DFT results

calcium gallium oxide Ca3Ga2O6 (I4/mmm, No. 139), at 3 GPa; DFT-r2SCAN; calculated minimum vertical band gap: 3.257 eV
Sr2ZnO3 (Immm); BEEF-vdW; calculated E_gap: 1.18 eV
CaAg2In (Fm-3m), at 3 GPa; DFT (LDA); volume per atom: 19.2 A^3/atom
K4SeSO6 (P3m1, No. 156), -3% biaxial strain in the (0001) plane, other dimensions held; DFT-PBEsol; calculated minimum vertical band gap: 4.475 eV